{"compound": "Ga dangling bond back-bonded to three As atoms near the Al₂O₃/In₀.₅Ga₀.₅As(110) interface", "system": "1.2 Å into the In0.5Ga0.5As from interface 1, the upper (110) face of In0.5Ga0.5As against Al2O3, total charge +1, reaction: Ga-H + H on an anion → bare Ga + H2", "method": "HISS", "remark": "one path at one site in one model; an end point may not be fully relaxed; not checked against measurements", "energy of the initial configuration referenced to the lone neutral dangling bond, a free H₂ molecule and a hole at the In₀.₅Ga₀.₅As VBM [eV]": -1.87, "transition-state energy relative to an isolated neutral dangling bond, gas-phase H₂ and a hole at the valence-band maximum of In₀.₅Ga₀.₅As [eV]": -0.43}